Simulation summary

r²SCAN run on Co2Ru4Ni6Cu3 (C2/m) finished: calculated band gap = 0.00 eV